First-principles data

crystal  system  theory  remark  result
a-InGaZnO₄  O atom (bonded to 2 In and 1 Ga; 3.08 Å from the defect) at interstitial H (charge -1; as H on metal; nearest metals Zn at 1.7 Å, Ga at 1.7 Å, Ga at 3.1 Å, In at 3.4 Å and In at 3.4 Å)  LAK on r2SCAN geometries  such values missed their lab check; a learned potential made the glass; usually not the lowest form at this charge; includes a lasting rearrangement of the glass  ¹⁷O C_Q 5.46 MHz
a-SiO₂ with an OH site density of 4.1 sites/nm²  bis(ethylcyclopentadienyl)ruthenium adsorbed on a full inhibitor layer of benzotriazole (bound by benzotriazole + OH* → C6H4N3* + H2O; 2.1 per nm²), cell footprint 1.45 nm²  optB88-vdW//r2SCAN+rVV10  not checked against measurements; one patch of a glass that a learned potential made; the slab has a lower form  non-dissociative adsorption energy (negative if bound) -1.34 eV